1. Al2SSe2 (space group Cc): PET-OMAD-S (machine-learned potential) average volume per atom 23.6 Å³ per atom
2. AgYZn4 (space group P6/mmm): HISS average volume per atom 18.0 Å³ per atom
3. Sr2PdAuN (space group P4/mmm): PET-MAD-S 1.6 (machine-learned potential) lowest zone-centre optic mode frequency (negative when imaginary) -71.80 1/cm
4. SrSWO6 (space group P3): SevenNet-0 (machine-learned potential) average volume per atom 15.2 Å³ per atom